Calculated properties

formula & symmetry & system & functional & remark & theoretical energy gap [eV] \\
\hline
Sc$_6$RhAs$_2$ (10$\bar{1}$0) surface & P$\bar{6}$2m, #189 & 19.0-Å-thick slab & hybrid DFT (HSE06) & - & 0.0 \\
LiSc$_2$NbN$_4$ & Fmm2, #42 & - & AM05 & - & 0.7 \\
Co$_2$P$_2$O$_7$ (0 1 0) surface & P2$_1$/c, #14 & 4.8-Å-thick slab & HISS & not the ground state & 5.6 \\
Pt$_6$Ga$_8$Si & R$\bar{3}$, #148 & - & HSE12s & - & 0.0 \\
Sc$_2$AuAl$_3$ (10$\bar{1}$0) surface & P6$_3$/mmc, #194 & 4.6-Å-thick slab & DFT-PBEsol & - & 0.0 \\
BaPd$_2$InAl & P4/nmm, #129 & - & hybrid DFT (HSE06) & - & 0.0 \\
Y$_2$ScAu & Imm2, #44 & - & DFT-PBEsol & - & 0.0 \\
Pb$_3$Sn$_2$S$_3$Se$_2$ (1 1 0) surface & I4mm, #107 & 5.9-Å-thick slab & hybrid DFT (HSE06) & - & 2.0 \\
Li$_2$BaMg$_2$Si$_2$ (10$\bar{1}$0) surface & R$\bar{3}$m, #166 & 3.9-Å-thick slab & DFT-PBEsol & - & 0.0 \\
LaBi2Sb2 & Cmcm & - & hybrid DFT (HSE06) & - & 0.0 \\
Ca3Ag6Sn4Si2 & C2/m & - & HISS & - & 0.0 \\
Mg$_2$Rh$_3$Si (0 1 0) surface & Cmmm, #65 & 12.7-Å-thick slab & r2SCAN+SOC & - & 0.0 \\